With DFT-PBEsol, we obtain for lithium strontium silver oxide (LiSr2AgO4) (space group P4/mmm, tetragonal) a calculated Eg^dir of 0.778 eV.